DFT results

Cd1 Ge2 O6 Zn1 in R3, No. 146 by DFT-PBE => average electron effective mass 0.19 m_e
(110)-oriented full-Heusler Co2MnSi surface, slab thickness = 7.8 Å by DFT (LDA) => maximum atom-resolved spin moment 3.127 μB
(001)-oriented C1 N2 Nb2 V1 surface in I4/mmm, No. 139, slab thickness = 6.7 Å by PW91 => DOS near E_F (about ±0.2 eV) 0.630 states/eV per atom
Mo1 Te4 W1 in P21/m, No. 11 by r²SCAN+D3(BJ) => E_f -0.2 eV/atom
Lu6AlGaO12 in R-3 by DFT (LDA) => E_f -3.7 eV/atom
InAlSb2 in R3m, Si substituting for Al, under +0.75% of biaxial strain in the (0001) plane ({111} on the underlying cubic axes), 1 in 7 by DFT-PBEsol => theoretical gap between the highest occupied and lowest unoccupied levels 0.000 eV
N4 Si3, (0001)-oriented film, thickness of about 7 Å, with substitution of the outermost N by As by DFT-PBE => EA 4.1 eV
Ge1 N4 Si2 in Pm, No. 6, neutral V_N (site 6 of 8), 28-atom host supercell, chemical potentials taken from the elemental phases by DFT-PBE (remark: doubtful: it includes the strain energy of another functional's geometry) => formation energy 5.5 eV
F8 Mg3 Zn1 in Immm, No. 71 by DFT-PBEsol => average nearest-neighbor distance around Zn (CN = 6) 2.036 Å
Al3 In1 Mg2 S8 in R-3m, No. 166 by DFT (LDA) => theoretical energy band gap 1.6 eV
Ag1 Cu1 Mg2 Sb2 in R3m, No. 160, neutral Li_i, 24-site supercell by DFT-PBE => DOS near E_F (about ±0.4 eV) 0.186 states/eV per atom
In4 S1 Se3 in P3m1, No. 156 by r²SCAN+D3(BJ) => theoretical widest band gap in the vicinity of the Fermi level 0.894 eV, theoretical gap between the highest occupied and lowest unoccupied levels 0.894 eV